DFT results

DFT-PBEsol run on MnTe in P-3m1, substitutional cadmium impurity at the manganese site, 1/18 substitution finished: density of states N(E) averaged over approximately E_F ± 0.4 eV = 0.428 states/eV per atom, spin polarization near the Fermi level = -0.83 %, total spin magnetic moment of the cell = 4.801 μB, largest single-site spin moment (m_max) = 3.941 μB
DFT-PBEsol run on NiSbS in P2_13, substitutional lead impurity at the antimony site, 12.5% Pb substitution finished: density of states N(E) averaged over approximately E_F ± 0.4 eV = 0.458 states/eV per atom
DFT-PBE run on ZrAl3 in C2/m, substitutional tin impurity at the aluminum site (site 3 of 3), 1/24 substitution finished: density of states N(E) averaged over approximately E_F ± 0.4 eV = 0.281 states/eV per atom
DFT-PBE run on GeSi7 in R3 finished: density of states N(E) averaged over approximately E_F ± 0.4 eV = 0.133 states/eV per atom
r²SCAN+D3(BJ)-ATM+SOC run on Nb4V2C3 in C2/m, substitutional tungsten impurity at the vanadium site, 12.5% W substitution finished: density of states N(E) averaged over approximately E_F ± 0.4 eV = 0.475 states/eV per atom
AM05 run on Sc2PCl3 in P4/mmm (remark: doubtful) finished: density of states N(E) averaged over approximately E_F ± 0.4 eV = 0.292 states/eV per atom
DFT-PBEsol run on Ag3AsO4 in P-43n, substitutional tin impurity at the arsenic site, 1/4 substitution (remark: doubtful) finished: density of states N(E) averaged over approximately E_F ± 0.4 eV = 0.238 states/eV per atom
DFT-r2SCAN run on Ag6SbAsO8 in P23 finished: density of states N(E) averaged over approximately E_F ± 0.4 eV = 0.331 states/eV per atom, ΔH_mix relative to Ag3AsO4 (P-43n) and Ag3SbO4 (P-43n) = 4.524 meV atom⁻¹
DFT-PBE run on SnSi2Ge3 in P3m1 finished: density of states N(E) averaged over approximately E_F ± 0.4 eV = 0.067 states/eV per atom
DFT (LDA) run on Si2CGe in P3m1 finished: density of states N(E) averaged over approximately E_F ± 0.4 eV = 0.213 states/eV per atom
DFT-r2SCAN run on PtNiSi2 in Pm, neutral platinum monovacancy (site 3 of 3), supercell size: 24 atoms finished: density of states N(E) averaged over approximately E_F ± 0.4 eV = 0.292 states/eV per atom
DFT-PBEsol run on dyscrasite (Ag3Sb) in Pmm2, substitutional zinc impurity at the silver site (site 3 of 3), 1/24 substitution finished: density of states N(E) averaged over approximately E_F ± 0.4 eV = 0.259 states/eV per atom
DFT-PBEsol run on ThCr2Si2-type BaRu2As2 in I4/mmm finished: density of states N(E) averaged over approximately E_F ± 0.4 eV = 0.399 states/eV per atom
DFT (LDA) run on SrAlSi in P-6m2, Ga substituting for Al, 1 in 8 finished: density of states N(E) averaged over approximately E_F ± 0.4 eV = 0.400 states/eV per atom
DFT-PBE run on MgCNi3 in Pm-3m, neutral Ni-on-Mg antisite, 35-atom cell (remark: doubtful) finished: density of states N(E) averaged over approximately E_F ± 0.4 eV = 0.781 states/eV per atom, spin polarization near the Fermi level = -9.66 %
DFT-PBE run on Ba2LaCu3O6 in P4/mmm, substitutional strontium impurity at the barium site, 1/4 substitution (remark: doubtful) finished: density of states N(E) averaged over approximately E_F ± 0.4 eV = 0.246 states/eV per atom
r²SCAN+rVV10 run on Mn2Fe3Ni7 in Fmmm finished: density of states N(E) averaged over approximately E_F ± 0.4 eV = 0.587 states/eV per atom, spin polarization near the Fermi level = -51.85 %, largest single-site spin moment (m_max) = 3.566 μB
DFT-r2SCAN run on TaNbC2 in P-3m1 finished: density of states N(E) averaged over approximately E_F ± 0.4 eV = 0.408 states/eV per atom
DFT-PBE run on Ba2CuO2Te in P4/mmm, substitutional iron impurity at the copper site, 1/4 substitution (remark: doubtful) finished: density of states N(E) averaged over approximately E_F ± 0.4 eV = 0.322 states/eV per atom, spin polarization near the Fermi level = -22.99 %
DFT (LDA) run on WNbO4 in P-6m2, substitutional aluminum impurity at the niobium site, 1/4 substitution finished: density of states N(E) averaged over approximately E_F ± 0.4 eV = 0.178 states/eV per atom
PBE+D3(BJ) run on WTiS2Te2 in P-6m2, neutral tellurium antisite on the titanium site, supercell size: 24 atoms finished: density of states N(E) averaged over approximately E_F ± 0.4 eV = 0.363 states/eV per atom
PBE+D3(BJ) run on NbW3S4Te4 in Pm (remark: doubtful) finished: density of states N(E) averaged over approximately E_F ± 0.4 eV = 0.292 states/eV per atom
LAK run on LaAg in Pm-3m finished: density of states N(E) averaged over approximately E_F ± 0.4 eV = 0.984 states/eV per atom
DFT (LDA) run on Hf2Se3Te in P3m1 finished: density of states N(E) averaged over approximately E_F ± 0.4 eV = 0.173 states/eV per atom